[r2SCAN+U fit to orders, mean field] CsCoO2 in I-42d, transition: Néel: mean-field Néel temperature by the fit to orders = 1165 K
[r2SCAN+rVV10] monoclinic Mn4Rh5Sb in C2/m, no. 12: magnetic moment = 1.8 μB/atom
[rev-vdW-DF2] As2Te3 in R3c: calculated least direct gap = 0.90 eV [measured: As2Te3 (monoclinic, C2/m): band gap = 1.0 eV (0 K)]
[HSE06] orthorhombic Sr2LaGaO5 in Fmmm, no. 69: calculated band gap = 5.0 eV
[r²SCAN] YHfCu2Al in P42/mnm, no spin: density = 7.73 g/cm³, cohesive energy = 4.67 eV/atom, states at Fermi level = 0.35 per eV per atom
[r²SCAN] Cs2AgAuO2 in C2/m: volume = 30 Å³/atom
[r²SCAN] rhombohedral LiFePt3O8 in R-3m, no. 166: magnetic moment = 0.0 μB/atom
[PBEsol] orthorhombic Li3SbS4 in Pmn21, no. 31: formation energy = -0.8 eV/atom
[derived from r2SCAN and from AFQMC on cohesion (with the RPA's size correction)] MgGeO3 ilmenite: cohesive energy by AFQMC per volume = 0.533 eV/Å³
[r2SCANh] YSeF in P21/m: magnetic moment = 0.0 μB/atom
[r²SCAN] Sr2CdSn in Fm-3m: magnetic moment = 0.0 μB/atom
[DD-r2SCANH with spin-orbit coupling] K2Li4Te3 in Pnma: calculated band gap = 4.0 eV